Calculated properties

AlCo2GaPd2Re2 (P-4m2, tetragonal) was studied in PBEsol, where its bulk elastic modulus equals 232 GPa.
Within PET-OMat-S+D3(BJ) (machine-learned potential), C5H5NSe3 (P-1, triclinic) is found to have a bulk elastic modulus of 13 GPa.
Within MACE-MPA-0+D3(BJ) (machine-learned potential), BeCu2I4 (beryllium copper iodide) (I-42m, tetragonal) is found to have a bulk elastic modulus of 27 GPa.
Within PBEsol, BeHg2ZnTe4 (R3m) is found to have a bulk elastic modulus of 46 GPa.
La2CrAlO6 (P4/mmm) (on the lattice of Ac2CrAlO6) was studied in r2SCAN, where its bulk elastic modulus equals 164 GPa.
Within r2SCAN, AsGePSnZn (P1, triclinic) is found to have a bulk elastic modulus of 64 GPa.
intermetallic Ta4CoW5 (P4/mmm, tetragonal) was studied in PET-OMat-S (machine-learned potential), where its bulk elastic modulus equals 241 GPa.
Within MACE-MPA-0 (machine-learned potential), intermetallic Hf2PdNi3Al2 (P3m1, trigonal) is found to have a bulk elastic modulus of 158 GPa.